With r²SCAN+SOC, we obtain for the Au2BaGeTe4 (010) surface (I222, no. 23) (film thickness 4.0 Å) (remark: doubtful: it includes the strain energy of another functional's geometry) a specific surface energy of 0.2 J/m2.

Calculations on the AlCu2Ba (010) surface (Pmmn, no. 59) (film thickness 6.9 Å) with DFT-PBEsol yield a specific surface energy of 1.0 J/m2.

Calculations on the fluorite-type Ga2Au (111) surface (film thickness 3.5 Å) with PET-MAD-S 1.6 (machine-learned potential) yield a specific surface energy of 0.7 J/m2.

Calculations on the SnNi2Ti2 (100) surface (P4_2/mnm, no. 136) (film thickness 10.1 Å) with DFT-r2SCAN yield a specific surface energy of 2.1 J/m2.

With DFT-HSE06, we obtain for the trigonal ZrLi2F6 (11-20) surface (film thickness 10.0 Å) a specific surface energy of 0.7 J/m2.

With rMS-RPBEl, we obtain for the Hg3S2Se (11-20) surface (P3m1, no. 156) (film thickness 8.4 Å) (remark: doubtful: it includes the strain energy of another functional's geometry) a specific surface energy of 0.0 J/m2.

With PET-OMat-S (machine-learned potential), we obtain for the GaPd2Ba (11-20) surface (R-3m, no. 166) (film thickness 4.4 Å) a specific surface energy of 0.8 J/m2.

Calculations on the NiFeCaSi2 (100) surface (I-4m2, no. 119) (film thickness 5.8 Å) with DFT-r2SCAN yield a specific surface energy of 1.6 J/m2.

With r²SCAN+D3(BJ), we obtain for the (010) surface of Hf2NbVN4 (Cm) (6.2 Å film) (remark: doubtful: it includes the strain energy of another functional's geometry) a specific surface energy of 3.1 J/m2.

With DFT-HSE06, we obtain for the Ag2MgSiSSe3 (010) surface (Cm, no. 8) (film thickness 8.1 Å) a specific surface energy of 0.4 J/m2.

Calculations on the (10-10) surface of ScAl5N6 (P31m) (4.8 Å film) with r²SCAN+D3(BJ) yield a specific surface energy of 2.7 J/m2.

Calculations on the LiKS (100) surface (P4/nmm, no. 129) (film thickness 12.8 Å) with DFT-r2SCAN yield a specific surface energy of 0.5 J/m2.

Calculations on the InAg2Ca (10-10) surface (P6_3/mmc, no. 194) (film thickness 8.2 Å) with r²SCAN+D4 yield a specific surface energy of 1.1 J/m2.

With GAM, we obtain for the PdRuAs (110) surface (F-43m, no. 216) (film thickness 8.1 Å) (remark: doubtful: it includes the strain energy of another functional's geometry) a specific surface energy of 0.9 J/m2.

Calculations on the InCa3O (11-20) surface (P6_3/mmc, no. 194) (film thickness 10.2 Å) with DFT-PBEsol yield a specific surface energy of 1.0 J/m2.

With r²SCAN+rVV10, we obtain for the CuCo4Ti5 (101) surface (P4/mmm, no. 123) (film thickness 11.5 Å) (remark: doubtful) a specific surface energy of 2.8 J/m2.